Crystal & Symmetry & Case & Theory & Remark & Result \\
\hline
W$_2$S$_3$Se & P2/m & 2D form, layer number N = 1 & LDA & - & calculated smallest direct gap 1.775 eV \\
3R-InCuO$_2$ & - & neutral In vacancy, 28-atom simulation cell, with respect to the elemental phases & r2SCAN & doubtful: it includes the strain energy of another functional's geometry & defect formation energy 6.0 eV \\
AlGa$_2$InAs$_3$N & Cm & - & PET-OMAD-S (machine-learned potential) & - & enthalpy of formation -0.3 eV per atom \\
Ni-Cu compound Ni$_3$Cu & C2/m & - & LAK & - & magnetic moment per atom 0.5 μB/atom \\